Calculations on IrSi(011) (Si termination, axes b < a < c) with a SiF adlayer (surface cell area 1.57 nm²) with rev-vdW-DF2 (remark: not checked against measurements) yield a mean formation energy per adsorbate (10.2 per nm², against HF(g), SiH4(g) and H2(g)) of -1.70 eV.
With PBEsol, we obtain for Hf0.5Zr0.5O2 in the tetragonal P42/nmc structure with Gd replacing 12.5% of the cations, charge-balanced by vacancies on 3.12% of the O sites (fully relaxed, single Hf14Zr14Gd4O62 SQS) (remark: not checked against measurements; the tetragonal cell is distorted, and is tetragonal only on average; nearer to cubic than to tetragonal) a shortest edge of the pseudocubic cell of 5.115 Å, a middle edge of the pseudocubic cell of 5.126 Å and a longest edge of the pseudocubic cell of 5.130 Å.
Calculations on Al substituting for Ti at the coincidence interface of C54 TiSi2(001) with Si-terminated 3C-SiC(111) (one solute per 0.59 nm² of interface, 3:7 surface-cell match, rotation angle 10.7°, SiC under 1.6% and 1% in-plane strain, a shortest, c longest) with r2SCAN (remark: not checked against measurements; an idealized interface, with no sites tried inside the SiC) yield a free-surface segregation energy from a substitutional site in bulk TiSi2 (negative if bound) (solute on the TiSi2 fracture surface) of -2.09 eV.
With detailed balance with unit sticking on rev-vdW-DF2, we obtain for CH3CH2NHCH3 adsorbed on Rh(111) (remark: this method missed its lab check on binding energies) a log10 of the desorption rate constant in s⁻¹ (200 °C) of 2.9, a log10 of the desorption rate constant in s⁻¹ (300 °C) of 5.4 and a log10 of the desorption rate constant in s⁻¹ (400 °C) of 7.1.
Calculations on AlHF adsorbed on Al-terminated γ-TiAl(110) with r2SCAN+rVV10//rev-vdW-DF2 (remark: the same calculation in rev-vdW-DF2 missed its lab check; the slab's lower magnetic state isn't used) yield a formation energy (against Al(s) and HF(g)) of -2.38 eV.
With HSE06, we obtain for CdTe (cadmium telluride) a distance from Cd to Te (the 4 nearest Te) of 2.84 Å and a stretching force constant between Cd and Te (the 4 nearest Te) of 3.1 eV/Å².
Calculations on an isolated Zn⁰–Ru⁰ atom pair (lowest of the calculated electronic states) with scalar-relativistic r2SCAN yield a highest occupied orbital energy (0.7 Å apart) of -4.71 eV, a highest occupied orbital energy (0.8 Å apart) of -4.75 eV, a highest occupied orbital energy (0.9 Å apart) of -4.80 eV, a highest occupied orbital energy (1 Å apart) of -4.86 eV, a highest occupied orbital energy (1.1 Å apart) of -4.95 eV and a highest occupied orbital energy (1.2 Å apart) of -5.04 eV.
Calculations on an indium substitutional on tellurium in α-tellurium dioxide with r2SCAN (remark: this charge state isn't settled) yield a distance from the In atom to its nearest neighbour, O (charge +1) of 2.08 Å and a displacement of the In atom from the lattice site (charge +1) of 0.11 Å.
With ωB97M-V/C-PCM//B3LYP-D4, we obtain for Si-N bond breaking by HF(aq) in SiCN modeled as a Si(OH)3-NHSi(CH3)3 cluster (3 added explicit waters, c(etchant) = 1 mol/L, along the associative path) (remark: this method missed its lab check; ωB97M-V's Si-N barriers are far below those from measured etch rates) a Gibbs energy barrier at 25 °C (largest rise from the reactants or any minimum reached first) of 27.2 kJ/mol and a log10 of the Eyring rate per bond in s⁻¹ (25 °C, 1 mol/L of etchant) of 8.0.
Calculations on Ca_ads on the Ca/Si-terminated (10-11) surface of CaSi2 (R-3m) (ideal surface with the energetically preferred termination) with RPBE (remark: the same calculation in r2SCAN missed its lab check on pure metals' adatoms; a lower path may exist; uses lower magnetic states in which it wasn't relaxed; this ideal face wouldn't be stable in equilibrium) yield a migration barrier (across [010]) of 2.13 eV and an activation energy of diffusion, formation plus migration (across [010], stoichiometric crystal at 300 °C) of 2.60 eV.
Calculations on the aqueous oxidation of the Si-Si bond of Si(OH)3-SiH2BH3⁻ (a cluster model of boron-doped silicon) by peracetic acid (3 further explicit waters, etchant at 1 mol/L, one-step oxidation) with ωB97M-V/C-PCM//B3LYP-D4 (remark: this method missed its lab check) yield a Gibbs energy barrier at 25 °C (largest rise from the reactants or any minimum reached first) of 96.6 kJ/mol and a log10 of the Eyring rate per bond in s⁻¹ (25 °C, 1 mol/L of etchant) of -4.1.
With r2SCAN+rVV10, we obtain for a free-standing rock-salt (Fm-3m) MgO(100) slab with 8 cation layers (2×2 supercell, 2 HCl adsorbed on each surface per 35 Å² cell) (remark: not checked against measurements; sensitive to the arrangement of H) an effective coordination number in cation layer 1 (counted from the face with the higher vacuum level) of 5.1, an effective coordination number in cation layer 2 (counted from the face with the higher vacuum level) of 6.0, an effective coordination number in cation layer 3 (counted from the face with the higher vacuum level) of 6.0, an effective coordination number in cation layer 4 (counted from the face with the higher vacuum level) of 6.0, an effective coordination number in cation layer 5 (counted from the face with the higher vacuum level) of 6.0 and an effective coordination number in cation layer 6 (counted from the face with the higher vacuum level) of 6.0.
With r2SCAN-D4//ωB97X-D3(BJ), we obtain for the gas-phase abstraction SiH2Cl2 + NH2 → SiHCl2 + NH3 (remark: the same calculation in ωB97M-V missed its lab check on activation energies) an activation enthalpy at 298 K (from separated reactants, doublet path) of -3.2 kJ/mol.
Calculations on the reactant complex of the gas-phase abstraction WO2Cl2 + CH3 → WO2Cl + CH3Cl (doublet) with r2SCAN-D4//ωB97X-D3(BJ) (remark: not checked against measurements; strong spin-orbit coupling is left out) yield an enthalpy at 298 K relative to the separated reactants of -6.1 kJ/mol.
With r2SCAN (VASP), we obtain for oxygen replacing phosphorus at the intrinsic stacking fault on the (111) plane in cubic GaP (gallium phosphide) in F-43m (defect charge of +1) a Bader charge of O (on the site nearest the fault plane) of -1.2 e, a shortest O-Ga distance (on the site nearest the fault plane) of 2.018 Å, a displacement of O off its site (on the site nearest the fault plane) of 0.43 Å, a Bader charge of O (far from the fault) of -1.2 e, a shortest O-Ga distance (far from the fault) of 2.027 Å and a displacement of O off its site (far from the fault) of 0.38 Å.
Calculations on the reaction HCl(g) → HCl(surface, split or whole) on AlN(10-10), with one NH2 on each top Al and one H on each top N, after adsorbing 8.6 HCl per nm² (0.93 nm² surface cell) with rev-vdW-DF2//r2SCAN+rVV10 (remark: not checked against measurements) yield a mean reaction energy (from zero up to this coverage) of -1.36 eV and a mean reaction energy (from 6.5 per nm² up to this coverage) of -1.41 eV.